Simulation summary

r2SCAN with a full core hole gives an O atom (neighbours Ga at 1.87 Å (which has 4 O), Zn at 1.88 Å (4 O), Ga at 2.07 Å (5 O), Zn at 2.20 Å (4 O)) in low-density amorphous structure of InGaZnO4 at 5.53 grams per cubic centimetre (pristine structure from quench run 2, 1 eV line broadening, absolute energy scale set by the measured peak of ZnO) (remark: such values missed their lab check; a learned potential made the glass) an oxygen K-edge XAS onset (0.25 Mb cross-section threshold) of 532.41 eV, a centroid energy of the O K-edge absorption spectrum between 528 and 548 eV of 538.72 eV, an O K-edge XAS peak position (1st of 2 peaks) of 536.0 eV and a hν at the 2nd of 2 O K-edge absorption maxima of 541.1 eV.